Simulation summary

OFR2 gives MgLuNi2P2 (space group P-3m1) a DOS within ~0.2 eV of EF of 0.410 states/eV per atom.

PBEsol gives epsilon-Au3In (+2.25% biaxial strain parallel to (001), zero out-of-plane strain) a DOS within ~0.2 eV of EF of 0.328 states/eV per atom and an average in-plane stress (tensile positive) of 5.970 GPa.